First-principles data

| Crystal | Symmetry | System | Functional | Remark | ρ_res [μΩ·cm] | Residual resistivity per unit defect concentration [μΩ cm per % of sites] |
|---|---|---|---|---|---|---|
| RuSi | Pm-3m | randomly placed Si atoms on Ru sites, 6.1 per 100 lattice sites, or 12% of the Ru sites, atoms at rest, averaged over directions | r2SCAN + Kubo-Greenwood on PBEsol geometries | not checked against measurements; many defects may have changed form on relaxing; not fully relaxed | 99.3 | 16 |
| cobalt monoaluminide (CoAl) | Pm-3m | random distribution of interstitial oxygen, c = 2.8/100 per lattice site, no phonons, direction-averaged | LDA + Kubo-Greenwood on PBEsol geometries | not checked against measurements; the interstitials may not be on their most stable site; another site could change it twofold or more | 95.1 | 34 |